At the linear response in r2SCAN level, Sc3Ni2In3 (P-62m) shows an electron-phonon coupling λ of 0.41.

According to linear response in r2SCAN, rock salt hafnium(IV) carbide has an electron-phonon coupling λ of 0.19.

According to linear response in r2SCAN, Y3InN (Pm-3m) has an electron-phonon coupling λ of 0.21.

At the linear response in r2SCAN level, ScRh3B (Pm-3m) shows an electron-phonon coupling λ of 0.32.